First-principles data

* GaN, Ga-As pair (Ga_i–As_N), lowest-energy configuration for each charge state: DD-r²SCAN (remark: not checked against measurements) lowest principal value of the elastic dipole (positive if it expands the crystal) (charge +1, Fermi level at the valence band top) 40.9 eV, middle principal value of the elastic dipole (positive if it expands the crystal) (charge +1, Fermi level at the valence band top) 43.8 eV, highest principal value of the elastic dipole (positive if it expands the crystal) (charge +1, Fermi level at the valence band top) 60.7 eV
* ordered Hf0.5Zr0.5O2 (Pc), S incorporated on the O sublattice, polar orthorhombic phase, Hf and Zr in alternate (001) planes, charge -1, spin 1/2, on the O site with 1 Hf and 2 Zr at a mean 2.11 Å, about C1 symmetry, nucleus: Zr with 6 O at 2.10 to 2.38 Å and 1 S at 2.37 Å, with the most spin: r²SCAN on HSE06 geometries (remark: hardly checked against measurements for such a metal; the orbital term is left out, and may be large; the isotropic part lacks core polarization; in a test radical the isotropic part was over 25% off the all-electron value) axial ⁹¹Zr hyperfine coupling b (A∥ = a + 2b) 9.17 MHz
* RuAl(110) with 1.0 F per nm² on its terrace, etch step *RuF2 + *F → RuF3(g) (the Ru is an adatom, and takes F from the terrace), 1.00 nm² cell: r²SCAN+rVV10 (remark: r2SCAN+rVV10's magnetism here may be an artefact) Ru-F distance at the transition state (a bond that the reaction forms) 2.41 Å, Al-F distance at the transition state (a bond that the reaction breaks) 2.60 Å, Ru-F distance at the transition state (a bond that the reaction breaks) 4.17 Å, lower bound on the transition state's imaginary frequency 165 cm-1
* α-cristobalite SiO2(101) surface with 4.9 single silanol groups per nm², band of the O-H stretch of OH bonded to Si (one mode per cell) at the reacting site before the step O-SiMe3* + SiH2Cl2 → O-SiH2Cl* + SiMe3Cl (earlier: SiMe3(NMe2) binds at O-H and loses NMe2 as HNMe2), in-plane cell area of 1.6 nm²: r²SCAN+rVV10 mean length of the stretching bonds 0.963 Å, Cartesian force constant between the bond's two atoms (along the bond) 48.9 eV/Å²
* I-doped 2H-MoS2 (P63/mmc, 6.25% of S sites substituted, 2.3×10²¹ cm⁻³), non-SOC calculation, bulk layered phase, ordered array of charge-neutral dopants, undoped lattice constants from r2SCAN+rVV10: TASK on r²SCAN+rVV10 geometries (remark: not checked against measurements; its carriers are neither clearly free nor bound) shift of the valence band edge on doping (aligned at the host's cores) 0.021 eV, spectral weight kept by the valence band edge 93 %, share of the valence band edge on I 0.4 %, shift of the conduction band edge on doping (aligned at the host's cores) -0.224 eV, spectral weight kept by the conduction band edge 85 %, share of the conduction band edge on I 5.2 %
* Ge-N cleavage by aqueous OH⁻ etchant on surface-oxidized Ge nitride (surface cluster model GeF3-NH2), 3 additional explicit water molecules, 1 M etchant, associative mechanism: ωB97M-V/SMD//B3LYP-D4 (remark: this method missed its lab check) Gibbs energy of the reactant complex relative to the separated reactants (25 °C) 32.7 kJ/mol, Gibbs energy of the first transition state relative to the separated reactants (Ge-O forms and H transfer, 25 °C) 38.2 kJ/mol, Gibbs energy of the first intermediate relative to the separated reactants (adduct, 25 °C) -96.1 kJ/mol, Gibbs energy of the second intermediate relative to the separated reactants (adduct, 25 °C) -69.4 kJ/mol, Gibbs energy of the third transition state relative to the separated reactants (2 H transfers, 25 °C) -65.7 kJ/mol, Gibbs energy of the third intermediate relative to the separated reactants (adduct, 25 °C) -137.1 kJ/mol
* the reaction HN(CH3)2* → N(CH3)2* + H* on Al-terminated NiAl(100): rev-vdW-DF2 N-H distance in the transition state (breaking bond) 1.53 Å, magnitude of the transition state's imaginary frequency (rigid slab) 1202 cm-1, net Bader charge on the adsorbate in the transition state -0.93 e, zero-point correction to the forward barrier -0.26 eV
* Ir(111), with a quarter layer of O in fcc hollows (2×2), F atom (bonded to Ta; F-Ta 1.85 Å; one of 2 alike) of intact adsorbed TaF5, coverage 0.98 per nm²: RPBE ΔSCF on r²SCAN+rVV10 geometries (remark: not checked against measurements; a bond of the surface opens) core-level F 1s binding-energy shift (relative to F bonded to Ta in gaseous TaF5, a mean over 5 such atoms, after adding the adsorbate-free surface's work function) -3.09 eV
* bare Mo(110), Ge atom (bonded to 4 Mo of the surface) of reacted GeCl4 (split into Ge (on Mo) and 4 × Cl (on Mo)), coverage 0.89 per nm²: r²SCAN+rVV10 (remark: other products may be lower) shortest bond length Ge-Mo (to the surface) 2.49 Å, longest bond length Ge-Mo (to the surface) 2.84 Å, height above the adsorbate-free surface's top heavy atom 1.9 Å
* monoclinic HfO2 (P21/c), Ar at an interstitial site: HSE06 (remark: the carriers may be the host's own; a lower state may be missing; the host's gap may be too narrow; this method missed its lab check) transition level below conduction band (0/-1) 0.26 eV
* initially bare monoclinic WO3(001), after adsorbing 1.8 HCl per nm², 1.08 nm² cell: r²SCAN+rVV10 (remark: from a provisional projection) mean Cl-W ICOHP (added Cl bonded to 1 W) -4.85 eV, mean Cl-W bond order ICOBI (added Cl bonded to 1 W) 0.82
* cubic Si (Fd-3m), H interstitial at the 90° Shockley partial dislocation, Burgers vector 1/6⟨112⟩, line along ⟨110⟩, glide plane (111), core structure: glide set, with the single-period reconstruction, one defect per 15.4 Å of line: dielectric-dependent r²SCAN hybrid on r²SCAN geometries (remark: the same calculation in r2SCAN missed its lab check; the clean core has a lower form, which was corrected for) binding energy to the dislocation (positive if they attract, Fermi level at mid-gap, charge 0 at the core and +1 in the bulk) 0.71 eV
* oxygen vacancy in amorphous In–Ga–Zn–O (In:Ga:Zn = 5:1:3), EF − E_CBM = 0, Δμ = 0 with respect to ½O2: HISS (remark: a learned potential made the glass; not checked against measurements) standard deviation over samples of the lowest formation energy plus long-range migration barrier (charge +2) 0.29 eV
* gaseous MoCl3(NH2), name: amidotrichloromolybdenum: binary-encounter-Bethe (BEB) theory on G0W0 levels//ωB97X-D3(BJ) (remark: not checked against measurements) electron-impact ionization rate coefficient (Maxwellian electrons, kT = 2 eV) 4.9e-16 m³/s, electron-impact ionization rate coefficient (Maxwellian electrons, kT = 3 eV) 4.1e-15 m³/s, electron-impact ionization rate coefficient (Maxwellian electrons, kT = 5 eV) 2.6e-14 m³/s, electron-impact ionization rate coefficient (Maxwellian electrons, kT = 10 eV) 1.3e-13 m³/s
* Rh (Fm-3m), cleavage through a sheet of interstitial C in the (111) plane, 4.0 C per nm² or 1 per 4 primitive cells of the plane, neutral cell, cut between atomic planes 2.19 Å apart, with C on the relaxed surface after cleaving: r2SCAN (remark: r2SCAN probably overstates the clean faces' magnetism) work function (of the face with C) 5.66 eV
* glassy Hf2Si2O5N2, one H2 molecule, site of lowest insertion energy in one supercell, nearest atom of the unperturbed glass 2.5 Å from its center, tightest contact H–O 2.47 Å: r²SCAN on r²SCAN+rVV10 geometries (remark: not checked against measurements; a learned potential made the glass) solution energy (from the free gas, negative if bound) 0.15 eV
* 4H-SiC, Si-Mg pair (Si_C–Mg_Si), 4H polytype, charge +4, Cs symmetry, local vibrational mode: the 2nd highest of 2 found about its light atoms, mostly of atoms other than the defect's Si, in a phonon gap: PBEsol at r²SCAN's lattice (remark: its lab check passed, but had no case like this; further local modes may be missing) harmonic wavenumber 636 cm-1
* alpha-Al2O3, Si-La pair (Si_Al–La_Al), charge 0, spin 1/2, about C1 symmetry, nucleus: Al with 6 O at 1.71 to 2.05 Å, 3.91 Å from the atom with the most spin: HSE06 (remark: this charge is never the stable one; the isotropic part lacks core polarization) isotropic ²⁷Al hyperfine coupling a 49.2 MHz, axial ²⁷Al hyperfine coupling b (A∥ = a + 2b) 2.66 MHz
* AlSb (F-43m), in tension along [110], other stresses relaxed: r2SCAN shortest Al-Sb distance (among the unstrained crystal's neighbours, at the highest stress) 2.66 Å, longest Al-Sb distance (among the unstrained crystal's neighbours, at the highest stress) 2.94 Å
* cubic Mo3Si (Pm-3n), O atoms randomly occupying interstitial sites, defect-to-lattice-site ratio 6.2:100: PBEsol (remark: the interstitials may not be on their most stable site; not fully relaxed) root-mean-square displacement of the atoms from their lattice sites 0.15 Å, largest principal strain against the perfect crystal at equal volume (in any cell, uncertain by up to 2 points) 0.5 %, mean number of Si neighbors of an interstitial 1, mean number of Mo neighbors of an interstitial 3.5
* Cl-covered Pd(100) at a coverage of 19.8 Cl atoms/nm², starting from the clean surface, reaction Cl(g) → Cl(surface), surface area of 1.21 nm² per cell: r²SCAN+rVV10 (remark: this method missed its lab check; a rebuilt layer, which a real surface needn't reach; its electronic state is in doubt; r2SCAN+rVV10's magnetism here may be an artefact) mean reaction energy (from zero up to this coverage) -2.61 eV
* orthorhombic MoN (Pnma), Os solute, Δμi ≤ 0 and vacancy E_f ≥ 0 as the only bounds on the rich limits, no limits from other compounds: r2SCAN (remark: this method missed its lab check; the perfect host can distort, which makes this less sure; this route is in doubt) equilibrium activation energy of diffusion by Mo vacancies, from its most stable site (Mo-rich) 3.52 eV, equilibrium activation energy of diffusion by Mo vacancies, from its most stable site (N-rich) 2.50 eV
* SiH2Cl adsorbed on Si-terminated tetragonal WSi2(112) precovered with 18.5 W per nm², 1.24 nm² cell: rev-vdW-DF2 (remark: this method missed its lab check on clean surfaces; an adsorbed state may be short-lived; the layer is metastable) formation energy (against SiH4(g), HCl(g) and H2(g)) -3.79 eV, change in adsorption energy from the clean surface (positive if weaker) -2.09 eV
* antipolar orthorhombic (Pbca) Hf0.5Zr0.5O2 with Gd on 12.5% of the cation sites and compensating vacancies on 3.12% of the O sites, clamped to the polar phase's (111) plane at 0% biaxial strain, in its own lowest orientation, one quasi-random Hf14Zr14Gd4O62 cell: r2SCAN (remark: not checked against measurements) shortest edge of the pseudocubic cell 5.087 Å, middle edge of the pseudocubic cell 5.156 Å, longest edge of the pseudocubic cell 5.261 Å
* clean (100) face of germanium with p(2×2)-ordered buckled dimers, band of the C-H stretch of CH3 bonded to N (the highest in wavenumber of 3 such; 3 modes per cell) at the reacting site after the step Hf(NMe2)4 → Hf(NMe2)3* + NMe2*, in-plane cell area of 1.3 nm²: r²SCAN+rVV10 (remark: not checked against measurements; the product may have lower forms) infrared intensity (per cell, field normal to the surface) 42 km/mol
* the reaction SiH2Cl2* → SiHCl2* + H* on Si-terminated MnP-type RhSi(011) (axes b < a < c) precovered with 8.8 Cl per nm², 1.58 nm² cell: r²SCAN+rVV10//rev-vdW-DF2 (remark: the same calculation in rev-vdW-DF2 missed its lab check on clean surfaces' barriers; it binds differently on the clean surface) energy of the transition state less that on the clean surface, both relative to the gas 1.09 eV
* the intermediate in the aqueous cleavage of the Sn-O bond of Sn(OH)2F-OSn(OH)3 (a cluster model of SnO2) by HCl, 3 further explicit waters, etchant at 1 mol/L, its parts already together, a path on which the metal first binds the new group; at this point: with the bond whole and a new group other than water on the metal: B3LYP-D4/C-PCM Sn-O distance (bond to the leaving group) 2.139 Å, Sn-Cl distance (new bond) 2.436 Å, angle between the new bond and the bond to the leaving group 93 degrees
* Ga-Zn-O in the amorphous phase (Ga:Zn at. ratio 1:1), Zn atom (bonded to 4 O at 1.97 to 2.20 Å), quenched structure 7, no defects: r²SCAN with semicore states (remark: such values missed their lab check; a learned potential made the glass) quadrupole coupling C_Q of ⁶⁷Zn 38.0 MHz
* inward diffusion of F at the Si/Ti-terminated Ti5Si3(0001) surface, the most weakly bound atom of an adsorbed layer of 10.4 F atoms/nm² (5 per cell), with the others left on the surface, from its most stable site on the surface to that up to 2.15 Å deep: r²SCAN+rVV10 + harmonic transition-state theory on rescaled rev-vdW-DF2 geometries and vibrations (remark: not checked against measurements; the slab may have a lower magnetic state; metastable, as a structure with one of the layer's atoms under the surface lies lower) log10 of the rate constant in s⁻¹ (200 °C) 0.0, log10 of the rate constant in s⁻¹ (300 °C) 2.2, log10 of the rate constant in s⁻¹ (400 °C) 3.8
* AlN in the flat-layer P6_3/mmc-type hexagonal structure (planarity imposed), with Ca on 8.33% and Sn on 8.33% of cation sites, 0 GPa, Al40Ca4Sn4N48 quasirandom supercell, single configuration: r2SCAN (remark: not checked against measurements) lattice constant a 3.381 Å, lattice constant c 4.303 Å
* O vacancy in the near-interface region of amorphous Al2O3 on a single MoS2 layer, 6.2 Å into the amorphous Al2O3 from interface 1, total charge +1, reaction: H in the O vacancy → the vacancy + H on a nearby anion: HSE06+D3(BJ) + transition-state theory with a kT/h prefactor (remark: one path at one site in one model; may include a change elsewhere in the stack; not checked against measurements) log10 of the zero-point-corrected forward rate per second (at 125 °C) -25.3, log10 of the zero-point-corrected forward rate per second (at 400 °C) -9.5, log10 of the zero-point-corrected reverse rate per second (at 125 °C) 4.3, log10 of the zero-point-corrected reverse rate per second (at 400 °C) 8.0
* AlN, Ti incorporated on the Al sublattice, charge -1, spin 1, about C3v symmetry, nucleus: Al with 4 N at 1.85 to 1.92 Å, 2.93 Å from the atom with the most spin, mean of 3 alike: DD-PBE0 on HSE06 geometries (remark: the isotropic part lacks core polarization) isotropic ²⁷Al hyperfine coupling a 7.15 MHz, axial ²⁷Al hyperfine coupling b (A∥ = a + 2b) 0.37 MHz